Computed values

Within harmonic transition-state theory on optB88-vdW//rev-vdW-DF2, the reaction Pt(MeCp)(CH3)* → Pt(MeCp)* + CH3* on Pt(111) (remark: the same calculation in rev-vdW-DF2 missed its lab check on barriers; an adsorbate's ring lies on the surface, and has nearly left its metal) is found to have a log10 of the forward rate constant in s⁻¹ at 200 °C of 6.4, a log10 of the forward rate constant in s⁻¹ at 300 °C of 7.5 and a log10 of the forward rate constant in s⁻¹ at 400 °C of 8.3.
Within ωB97M-V/SMD//B3LYP-D4 with no outer waters, the [Pb(C2H5O7P2)(H2O)3]⁻ anion in water (roughly square pyramidal, singlet, ligand bound by 2 phosphoryl O, protonated at alcohol O and phosphoryl O; ligand, in any protonation state: 1-hydroxyethane-1,1-diphosphonate) is found to have a Pb IAO atomic charge of 1.29 e, a q(1-hydroxyethane-1,1-diphosphonate), IAO of -2.39 e, a mean IAO partial charge on the H₂O ligands of 0.03 e and a most positive IAO partial charge among the hydrogen atoms of 0.419 e.
The reaction O-WCl4* + H2O → O-WCl3(OH)* + HCl (co-reactant's ligand exchange; following O-H* + WCl5 → O-WCl4* + HCl; the grafted W is bonded to one O and one OH of the surface) on amorphous InGaZnO4 with 6.9 OH/nm² (slab model with a 1.16 nm² lateral cell) was studied in transition-state theory on rev-vdW-DF2//r2SCAN+rVV10 (remark: r2SCAN+rVV10 missed its lab check on barriers; a higher saddle may lie on the way; a lower path may exist; one patch of a glass that a learned potential made; the barrier may be largely the molecule's release from another site; the reference surface relaxed to a lower form; the starting fragment isn't quite the equation's), where its log10 of the gas-surface reaction rate in s⁻¹ per free site at a reactant gas pressure of 1 Torr and 200 °C equals -2.1, its log10 of the gas-surface reaction rate in s⁻¹ per free site at a reactant gas pressure of 1 Torr and 300 °C equals -1.6, its log10 of the gas-surface reaction rate in s⁻¹ per free site at a reactant gas pressure of 1 Torr and 400 °C equals -1.2, its log10 k_ads→TS (k in s⁻¹) at 100 °C equals -3.3, its log10 k_ads→TS (k in s⁻¹) at 200 °C equals 0.0 and its log10 k_ads→TS (k in s⁻¹) at 300 °C equals 2.2.
Within r2SCAN+rVV10//rev-vdW-DF2, CH3CH(CH3)OH* → CH3CH(CH2)OH* + H* on Mo(110) precovered with 2.9 (CH3)3CN/nm² (slab area 1.75 × 10⁻¹⁴ cm² per cell) (remark: the same calculation in rev-vdW-DF2 missed its lab check on clean surfaces' barriers; the clean surface's cell may differ in width) is found to have a TS energy shift, covered minus clean surface, gas-referenced of 0.70 eV.
The titanium-yttrium pair (Ti_Hf–Y_Hf) in hafnium oxide (HfO2) (Pca21, no. 29) (charge 0, spin 1/2, about C1 symmetry, nucleus: O with 1 Ti at 1.88 Å, 1 Hf at 2.22 Å and 1 Y at 2.55 Å, 2.25 Å from the atom with the most spin) was studied in DD-PBE0 on HSE06 geometries (remark: a lower, rearranged state exists; the electron may be partly the host's own), where its ¹⁷O Fermi contact term equals -44.5 MHz, its axial component of the ¹⁷O hyperfine tensor, (A∥ − A_iso)/2 equals -59.8 MHz, its e²qQ/h for ¹⁷O equals -5.57 MHz and its local spin population from Voronoi analysis equals 0.378 electrons.
an extra Zn atom in amorphous TiB2 (relaxed from the largest voids, mean over sites) was studied in PBEsol on r2SCAN geometries (remark: the same calculation in r2SCAN missed its lab check; a learned potential made the glass; the glass settled further at some sites; an estimate, as the glass settled further at some sites; single hops understate the barrier to diffusion), where its E_sol at the saddle point of the easiest hop, referenced to bulk Zn equals 2.19 eV.
Within LAK on r2SCAN geometries, a Zn atom (bonded to 3 O; 3.83 Å from the defect) at an O vacancy (charge +2; the missing O was bonded to 1 In and 2 Zn; nearest metals Zn at 2.0 Å, Zn at 2.1 Å, In at 2.2 Å, Zn at 3.4 Å and Zn at 3.6 Å) in amorphous InZnO_x (In/Zn = 1/1) (remark: such values missed their lab check; a learned potential made the glass) is found to have a QCC C_Q for Zn-67 of 55.3 MHz.
Dissolved Ga in TiB2 (P6/mmm) (rich limits set by the pure elements or spontaneous vacancies, ignoring other compounds) was studied in RPBE on r2SCAN geometries (remark: not checked against measurements; may not be converged with the cell's size; this route is in doubt), where its Q_int (equilibrium, Ti-rich, from the most stable site) equals 9.33 eV and its Q_int (equilibrium, B-rich, from the most stable site) equals 9.75 eV.
the aqueous cleavage of the Si-Si bond of SiF3-SiH2PH2 (a cluster model of phosphorus-doped silicon) by OH⁻ (3 further explicit waters, etchant at 1 mol/L, an alternative to the lowest path found, associative path) was studied in LC-ωPBE-D3(BJ)/SMD//B3LYP-D4 (remark: this method missed its lab check; rough, as a constrained structure stands in for a saddle), where its Gibbs free energy barrier at 25 °C (largest rise from the reactants or any preceding minimum) equals 85.5 kJ mol⁻¹.
the aqueous cleavage of the Si-O bond of Si(OH)3-OGe(OH)3 (a cluster model of SiGe's oxide) by HF with HCl (with 3 extra water molecules treated explicitly, 1 mol L⁻¹ preassembled etchant, via an associative pathway) was studied in ωB97M-V/C-PCM//B3LYP-D4 (remark: this method missed its lab check), where its Gibbs free energy barrier at 25 °C (largest rise from the reactants or any preceding minimum) equals 60.5 kJ mol⁻¹ and its common logarithm of the transition-state theory (TST) rate per bond per second with 1 molar pre-associated etchant at 25 °C equals 2.2.
Within rev-vdW-DF2//r2SCAN+rVV10, CoCp2 adsorbed on fluorinated monoclinic ZrO2(-111), with 18.0 F per nm² (intact molecule, surface coverage 0.75 nm^-2) (remark: not checked against measurements; the gap nearly closes, so it's sensitive to the cell and method; the surface is metastable, as it has a lower form; a bond of the surface opens) is found to have an adsorption energy, defined as E(adsorbate/surface) − E(surface) − E(free adsorbate) of -1.29 eV.
A Ga atom (bonded to 1 O at 2.26 Å and 2 As at 2.58 to 2.65 Å; 0.0 Å from the defect's centre; 0.2 Å into the GaAs from the interface) at a Ga dangling bond (backed by two As and one O) (charge -1; 0.2 Å into the GaAs from the interface) in a stack of Al2O3 on Ga-terminated GaAs(001) was studied in PBEsol ΔSCF on HSE06 geometries (remark: atoms' shifts narrowly missed their lab check; one small model of the interface; includes a wider rearrangement of the stack), where its ΔEB(Ga 2p) with respect to the mean EB inside the GaAs without the defect equals -0.72 eV, its initial-state term of the Ga 2p XPS chemical shift, measured from the mean peak position within the GaAs layer of the defect-free model equals -1.20 eV and its contribution of final-state effects to the gallium 2p XPS peak shift from the mean position inside the GaAs without the defect equals 0.48 eV.
The reaction O-MoCl4* + H2O2 → O-MoCl3(OOH)* + HCl (co-reactant's ligand exchange; following O-H* + MoCl5 → O-MoCl4* + HCl; the grafted Mo is bonded to one O of the surface) on alpha-cristobalite SiO2 (101) surface, single silanol coverage 4.9 /nm² (slab model with a 1.63 nm² lateral cell) was studied in transition-state theory on HSE06-D3(BJ)//r2SCAN+rVV10 (remark: r2SCAN+rVV10 missed its lab check on barriers; a lower path may exist; the products lie above the transition state; the saddle may be that of another motion), where its log10 k_ads→TS (k in s⁻¹) at 300 °C equals 6.3 and its log10 k_ads→TS (k in s⁻¹) at 400 °C equals 7.4.
A C atom (in C7H9; bonded to 3 H and C) of the adsorbed product of the step Ru(EtCp)2 → Ru(EtCp)* + EtCp* on adsorbate-free Ir(111) (adsorbed at an areal density of 0.98/nm²) was studied in PBEsol ΔSCF on r2SCAN+rVV10 geometries (remark: its lab check passed, but had no case like this; the product may have lower forms), where its C 1s BE (vs. EF, one-point calibration to experiment) equals 284.37 eV.
the conversion of surface-bound Al(CH3)3 and WO2Cl2 into surface-bound Al(CH3)3Cl and WO2Cl on W(110) was studied in r2SCAN+rVV10//rev-vdW-DF2 (remark: this method puts whole depositions too far uphill; a pose with a barely broken bond is lower; a bond is so stretched that an adsorbate may be little more than its pieces), where its reaction energy relative to isolated adsorbed species, without coadsorbate interactions equals -0.77 eV.
Within RPBE, diffusion of the pair of substitutional As and a vacancy on Si sites along the (131) twin boundary in C54 TiSi2 (in the a<b<c setting) (remark: not checked against measurements) is found to have a ΔE_seg (reference: same defect in bulk TiSi2, negative = segregation favored) of -1.18 eV.
An O atom (bonded to 1 Zn at 2.08 Å, 1 Hf at 2.15 Å and 1 In at 2.20 Å; 4.5 Å from the defect's centre; 1.9 Å into the amorphous InGa3Zn2O8 from the interface) at an O vacancy (charge +2; 2.0 Å into the amorphous HfO2 from the interface) in a stack of a-HfO2 on a-InGa3Zn2O8 was studied in HSE06 ΔSCF (remark: atoms' shifts narrowly missed their lab check; one small model of the interface), where its O 1s binding energy shift relative to the average inside the defect-free amorphous InGa3Zn2O8 equals -0.13 eV.
Within HISS, V_Se+O near the a-Al2O3/1L-WSe2 interface (1.6 Å inside the WSe2 monolayer, measured from interface 1) (remark: one site in one model; includes a wider rearrangement of the stack; not checked against measurements) is found to have a passivation reaction energy (negative if exothermic) exchanging atoms with O2 molecules at a Fermi level at mid-gap of monolayer WSe2 of -4.50 eV and a passivation reaction energy (negative if exothermic) from H2O, releasing H2 (Fermi level at mid-gap of monolayer WSe2) of -1.74 eV.
Within DFT-r2SCAN, Cu-substituted Ir site at the metastable IrAl(110)–O-terminal α-quartz SiO2(0001) coincidence-lattice interface (solute on the most open Ir site, one per 1.27 nm², 10:6 cell match, 0° rotation, SiO2 strain 1.4% and -0.6%) (remark: not checked against measurements; an idealized interface, with no sites tried inside the SiO2; the partner has distorted; the clean interface may be only metastable; the host has moments that may be an artifact) is found to have a segregation energy from substitutional solution in the IrAl bulk (negative when the solute is bound) of -2.21 eV.
the aqueous equilibrium [Zn(C5H7O2)(H2O)4]⁺ + C5H7O2⁻ ⇌ [Zn(C5H7O2)2(H2O)2] + 2 H2O (ligand, in any protonation state: acetylacetonate) was studied in PBE0-D3(BJ)/SMD//B3LYP-D4 with 12 explicit outer waters (remark: the same calculation in ωB97M-V/SMD missed its lab check; the method's mean absolute error on like measurements is 3.3 log units), where its decadic logarithm of the complexation constant at 25 °C equals 5.9.
the Al(001)/PbTiO3(001)/SrRuO3(001) capacitor, listed top to bottom, with SrO-ended SrRuO3 and tetragonal P4mm PbTiO3, in short circuit (thickness 17 cation planes, TiO2 ending, SrRuO3 (cubic perovskite) and Al (fcc) strained to fit the film, abrupt monodomain, downward polarization) was studied in r2SCAN+rVV10 (remark: not checked against measurements; an electrode reconstructed; carriers spilled into the film in r2SCAN+rVV10, so barriers and fields reflect a pinned band edge, not the interface), where its out-of-plane polarisation P⊥ (film-centre structure, zero field) equals 89.6 μC cm⁻² and its electric displacement field (D) at the film midplane equals 89.5 μC cm⁻².
Within r2SCAN on HSE06 geometries, C on O's site next to C on O's site in beta-Ga2O3 (C2/m) (charge +1, spin 1/2, on the O site with 3 Ga at a mean 1.91 Å and the O site with 3 Ga at a mean 1.91 Å, about Ci symmetry, nucleus: Ga with 5 O at 1.94 to 2.11 Å and 1 C at 2.13 Å, 2.13 Å from the atom with the most spin, mean of 2 alike) is found to have a ⁶⁹Ga quadrupole coupling constant of -7.96 MHz and a local spin population from Voronoi analysis of 0.072 electrons.
The etch step CHF3(g) → CF2 (near the surface, with no covalent bond to it) + F (on 1 Sn) + H (on 1 O) (CHF3 breaking its C-F bond) on bare rutile SnO2(110) (1.29 nm² cell) was studied in HSE06-D3(BJ)//r2SCAN+rVV10 (remark: other bonds change too; sensitive to the slab's thickness), where its theoretical energy gap Eg of the thin slab with its surface states at the transition state equals 2.44 eV.
the gas-phase ion-pair formation e⁻ + SbMe2(OiPr) → SbMe2⁻ + OiPr⁺ (rearranged) + e⁻ was studied in ωB97M-V//ωB97X-D3(BJ) (remark: not checked against measurements), where its 0 K thermochemical threshold energy equals 7.73 eV.
Within PBEsol ΔSCF on r2SCAN+rVV10 geometries, a C atom (bonded to H and 2 C, and to Ru of the surface; one of 2 alike) of intact adsorbed pyridine on adsorbate-free Ru(0001) (adsorbed at an areal density of 0.99/nm²) (remark: not checked against measurements) is found to have a core-level C 1s binding-energy shift (relative to C bonded to H and 2 C in gaseous pyridine, the lower in binding energy of 2 such, after adding the adsorbate-free surface's work function) of -1.31 eV.
A Zn atom (bonded to 4 O; 3.46 Å from the defect) at an O vacancy (charge +2; the missing O was bonded to 2 Ga and 2 Zn; nearest metals Zn at 2.1 Å, Ga at 2.5 Å, Ga at 2.6 Å, Ga at 2.6 Å and Zn at 2.7 Å) in amorphous GaZnO_x (Ga/Zn = 1/2) was studied in DFT-r2SCAN (remark: such values missed their lab check; a learned potential made the glass), where its QCC C_Q for Zn-67 equals 32.6 MHz and its electric field gradient asymmetry parameter equals 0.82.
Within DFT-PBEsol, the polar Pca2₁ phase of ZrO2 with 6.25 cat.% Er and compensating vacancies on 1.56% of O sites (-2% biaxially strained (111) film, disorder represented by a single Zr30Er2O63 SQS, concerted polarization flip, polar and spacer layers exchanging roles) (remark: not checked against measurements) is found to have an energy barrier for polarization reversal of 31.5 meV per formula unit, an energy of the switched state referenced to the as-built state, dopants staying on the same sites of 19.0 meV per formula unit and a c-axis spontaneous polarization, half the polarization change on switching of 53.0 μC cm⁻².
Within TASK, (V_O + H) near the interface of GaN(0001) with overlying Al2O3 (a-Al2O3/GaN(000-1) N-face, interface 2, 1.1 Å into the a-Al2O3) (remark: one site in one model; the passivant doesn't stay bonded at the defect; the defect moves or rebonds away from this site; includes a wider rearrangement of the stack; its depth differs with its charge; the same calculation in HSE06 missed its lab check) is found to have a +3/+1 trap level above the GaN valence band edge of 1.67 eV.
Within DFT-PBEsol, wurtzite ZnS with Cd on 50% of the cation sites (stress-free, one quasi-random Zn24Cd24S48 cell) (remark: not checked against measurements) is found to have a unit-cell edge length a of 3.950 Å and a unit-cell parameter c of 6.454 Å.
An O atom (bonded to 4 In at 2.13 to 2.32 Å) (the higher in coupling of 2 such) in amorphous InGaO_x (In/Ga = 2/1) (defect-free, melt-quenched sample 3) was studied in HSE06 on r2SCAN geometries (remark: such values missed their lab check; a learned potential made the glass), where its ¹⁷O quadrupole coupling constant (C_Q) equals 3.27 MHz.
hydrogen interstitial defect in amorphous In-Ga-Mg oxide of metal composition In:Ga:Mg = 1:1:1 (electron chemical potential at the CBM, ½H2 as the reservoir) was studied in DFT-r2SCAN (remark: a learned potential made the glass; the activation energy is too high, to judge by measurements on In-Ga-Zn oxides), where its sample-to-sample σ of the lowest-site formation energy plus long-range migration barrier, q = +1 equals 0.10 eV.
Within PBEsol at r2SCAN's lattice, the calcium-nitrogen pair (Ca_Y–N_O) in bixbyite yttrium oxide (charge +2, C1 symmetry, local vibrational mode: the only one, mainly a stretch of O-N) (remark: its lab check passed, but had no case like this) is found to have a harmonic wavenumber of 1382 cm⁻¹.